{"formula": "h-BN", "case": "Si–H defect pair (Si_B–H_i), at the measured lattice, charge +1, spin 1/2, about Cs symmetry, nucleus: N with 3 B at 1.44 to 1.45 Å, 3.63 Å from the atom with the most spin, mean of 2 alike", "xc": "DFT-HSE06", "remark": "this charge is never the stable one", "¹⁴N principal hyperfine coupling constant (smallest in magnitude) [MHz]": 1.68, "intermediate-magnitude principal value of the ¹⁴N hyperfine tensor [MHz]": 1.76, "principal ¹⁴N hyperfine coupling constant of largest magnitude [MHz]": 3.21, "core contribution to A_iso(¹⁴N) [MHz]": -0.32}
{"formula": "wurtzite AlN", "sg": "P6_3mc", "case": "Be–S defect pair (Be_Al–S_N), charge +1, spin 1/2, about Cs symmetry, nucleus: N with 4 Al at 1.89 to 1.90 Å, 2.89 Å from the atom with the most spin, mean of 2 alike", "xc": "DFT-HSE06", "¹⁴N principal hyperfine coupling constant (smallest in magnitude) [MHz]": 1.07, "intermediate-magnitude principal value of the ¹⁴N hyperfine tensor [MHz]": 1.12, "principal ¹⁴N hyperfine coupling constant of largest magnitude [MHz]": 8.90, "core contribution to A_iso(¹⁴N) [MHz]": -2.44}
{"formula": "wurtzite GaN", "case": "Al–Be defect pair (Al_Ga–Be_Ga), charge 0, spin 1/2, about Cs symmetry, nucleus: N with 1 Al at 1.90 Å and 3 Ga at 1.96 Å, 2.91 Å from the atom with the most spin", "xc": "DFT-HSE06", "¹⁴N principal hyperfine coupling constant (smallest in magnitude) [MHz]": 1.79, "intermediate-magnitude principal value of the ¹⁴N hyperfine tensor [MHz]": 1.82, "principal ¹⁴N hyperfine coupling constant of largest magnitude [MHz]": 8.92, "core contribution to A_iso(¹⁴N) [MHz]": -2.22}